CoIr2 (P-3m1) by r2SCAN meta-GGA => total magnetic moment per atom 0.65 μB/atom